Q: What does DFT-r2SCAN give for perovskite strontium hafnium sulfide?
A: The magnetic moment is 0.00 μB/atom.

Task: estimate the r²SCAN+rVV10 result for cadmium zirconate [R-3, No. 148].
Answer: electron effective mass 0.56 m_e

Q: What does vdW-DF-cx give for SnSiP [P-3m1, No. 164]?
A: The magnetic moment is 0.00 μB/atom.

Task: estimate the DFT-r2SCAN result for Sr6C20P3 [P-1].
Answer: volume 15.5 Å³/atom

Task: estimate the DFT-HSE06 result for the bismuth cadmium sulfide Bi2CdS4 [C2/m, No. 12].
Answer: theoretical band gap 2.01 eV

Q: What does DFT-r2SCAN give for beryllium aluminate [R32, No. 155]?
A: The electronic permittivity is 2.26, the lowest optical vibration at Γ is 143 cm⁻¹ and the highest vibration at Γ, with the longitudinal shift is 1156 cm⁻¹.

Task: estimate the DFT-r2SCAN result for the strontium beryllium oxide Sr2BeO3 [Cmce, No. 64].
Answer: volume 13.2 Å³/atom

Task: estimate the r²SCAN+rVV10 result for the magnesium gallium sulfide Mg3Ga4S9 [P-3m1, No. 164].
Answer: formation energy -1.16 eV/atom